Computed values

Q: What does HSE03 give for monoclinic TiSe2O6 (P2_1/c, no. 14) ((100)-plane biaxial strain: +3%, cell clamped out of plane)?
A: The calculated bandgap is 3.59 eV.

Q: What does Stillinger-Weber (force field) give for CdZn3Se4 (Pmm2) (+1.2% biaxial strain in the (100) plane)?
A: The average volume per atom is 24.3 Å³ per atom.

Q: What does SCAN give for triclinic Rb4SnO4 (P-1, no. 2)?
A: The calculated bandgap is 2.58 eV.

Task: estimate the DFT-r2SCAN result for Ge2PbC3 (P3m1).
Answer: DOS near E_F (about ±0.2 eV) 0.144 states/eV per atom